Calculated properties

SClF3 in P-43m
functional: r2SCAN+D4
volumetric mass density: 1.90 g/cc
E_compound − E_competing phases: 55 meV/atom

Li2YScO4 in Pmc21
functional: r2SCAN
volumetric mass density: 3.89 g/cc
E_compound − E_competing phases: 41 meV/atom
cohesive energy (E_coh): 6.00 eV/atom

LiCrH2 in P4/mmm
functional: r2SCAN
max. atomic moment: 2.62 μB
saturation magnetization: 0.00 T
absolute value of the spin polarization at E_F: 0.0 %
ferromagnetic stabilization energy relative to the lowest competing magnetic order: -243 meV per magnetic atom

Fe3Rh in Fm-3m, transition: Curie
functional: PBE disordered spins, mean field
mean-field T_C from the disordered local moment (DLM) state: 1543 K